Calculated properties

compound, space group, case, theory, remark, result
CoHf2, I4/mcm, -, PET-OMat-S (machine-learned potential), -, elastic tensor component C44 26.14 GPa; Poisson's ratio from the Hill-averaged bulk and shear moduli 0.401; longitudinal wave velocity of the polycrystalline aggregate 3.641 km s⁻¹; isotropic aggregate VS 1.480 km s⁻¹; Debye temperature ΘD from the average sound velocity 190.6 K
CoInNi2, P4/mmm, -, r2SCAN meta-GGA, doubtful, elastic tensor component C44 85.41 GPa; Poisson's ratio from the Hill-averaged bulk and shear moduli 0.351
Al3Se2S, P3m1, on the lattice of Ga3Se2S, PET-OMat-S+D3(BJ) (machine-learned potential), -, elastic tensor component C44 12.87 GPa; Poisson's ratio from the Hill-averaged bulk and shear moduli 0.227
As2BaCa2OSr, I4mm, -, MACE-MPA-0+D3(BJ) (machine-learned potential), -, elastic tensor component C44 26.16 GPa; Poisson's ratio from the Hill-averaged bulk and shear moduli 0.232; longitudinal wave velocity of the polycrystalline aggregate 4.647 km s⁻¹; isotropic aggregate VS 2.746 km s⁻¹; Debye temperature ΘD from the average sound velocity 308.8 K
Mo2S2Se4Ti, P3m1, at 0.5 GPa, rVV10, -, elastic tensor component C44 18.12 GPa; Poisson's ratio from the Hill-averaged bulk and shear moduli 0.245
Ge3Pb3S2Se4, P-3m1, -, PET-OMat-S (machine-learned potential), -, elastic tensor component C44 44.38 GPa; Poisson's ratio from the Hill-averaged bulk and shear moduli 0.264; longitudinal wave velocity of the polycrystalline aggregate 3.641 km s⁻¹; isotropic aggregate VS 2.063 km s⁻¹; Debye temperature ΘD from the average sound velocity 232.6 K
Br6CrMgRb, P312, -, PET-OMat-S (machine-learned potential), -, elastic tensor component C44 5.31 GPa; Poisson's ratio from the Hill-averaged bulk and shear moduli 0.290; longitudinal wave velocity of the polycrystalline aggregate 2.626 km s⁻¹; isotropic aggregate VS 1.428 km s⁻¹; Debye temperature ΘD from the average sound velocity 145.5 K
Mn7Pt, P-6m2, -, SevenNet-0 (machine-learned potential), -, elastic tensor component C44 74.10 GPa; Poisson's ratio from the Hill-averaged bulk and shear moduli 0.391; longitudinal wave velocity of the polycrystalline aggregate 6.194 km s⁻¹; isotropic aggregate VS 2.619 km s⁻¹; Debye temperature ΘD from the average sound velocity 388.9 K
InLi3, I4/mmm, on the lattice of Pd3In, HSE06 hybrid DFT, -, elastic tensor component C44 42.54 GPa
TiCo5As, P4/mmm, -, PET-OMat-S (machine-learned potential), -, elastic tensor component C44 84.49 GPa; Poisson's ratio from the Hill-averaged bulk and shear moduli 0.350; longitudinal wave velocity of the polycrystalline aggregate 5.368 km s⁻¹; isotropic aggregate VS 2.575 km s⁻¹; Debye temperature ΘD from the average sound velocity 373.4 K
Ba2Ni2Pd2Sb3, I-4m2, -, PET-OMat-S (machine-learned potential), -, elastic tensor component C44 23.22 GPa; Poisson's ratio from the Hill-averaged bulk and shear moduli 0.331; longitudinal wave velocity of the polycrystalline aggregate 3.677 km s⁻¹; isotropic aggregate VS 1.849 km s⁻¹; Debye temperature ΘD from the average sound velocity 211.6 K
Br2La2Sn, P-3m1, -, vdW-DF-C09, -, elastic tensor component C44 29.26 GPa; Poisson's ratio from the Hill-averaged bulk and shear moduli 0.311
Co3Ni2Pt, P3m1, -, MACE-MPA-0 (machine-learned potential), -, elastic tensor component C44 90.16 GPa; Poisson's ratio from the Hill-averaged bulk and shear moduli 0.284; longitudinal wave velocity of the polycrystalline aggregate 5.519 km s⁻¹; isotropic aggregate VS 3.029 km s⁻¹; Debye temperature ΘD from the average sound velocity 438.3 K
Hg4S2SeTe, P-4m2, -, DFT (PBEsol), -, elastic tensor component C44 16.52 GPa; Poisson's ratio from the Hill-averaged bulk and shear moduli 0.385; longitudinal wave velocity of the polycrystalline aggregate 2.991 km s⁻¹; isotropic aggregate VS 1.295 km s⁻¹; Debye temperature ΘD from the average sound velocity 142.4 K
VPd7, Fm-3m, -, r2SCAN meta-GGA, -, elastic tensor component C44 90.50 GPa; maximum local spin moment 2.162 μB; Poisson's ratio from the Hill-averaged bulk and shear moduli 0.345; longitudinal wave velocity of the polycrystalline aggregate 4.862 km s⁻¹; isotropic aggregate VS 2.365 km s⁻¹; Debye temperature ΘD from the average sound velocity 322.1 K
Cu2Rh3, R-3m, -, MACE-MPA-0 (machine-learned potential), -, elastic tensor component C44 72.32 GPa; Poisson's ratio from the Hill-averaged bulk and shear moduli 0.311; longitudinal wave velocity of the polycrystalline aggregate 5.385 km s⁻¹; isotropic aggregate VS 2.820 km s⁻¹; Debye temperature ΘD from the average sound velocity 394.7 K